Task: estimate the rev-vdW-DF2 result for the band of the rock of CH3 bonded to three Ru (the lower in wavenumber of 2 such; one mode per cell) at the reacting site after the step SiMe3* → SiMe2* + Me* (earlier: SiMe3(NMe2) dissociates at its bond to NMe2) on bare Ru(0001) (1.0 nm² cell) (remark: not checked against measurements; the product may have lower forms).
Answer: IR intensity per cell from the dynamic dipole normal to the surface 0.0 km/mol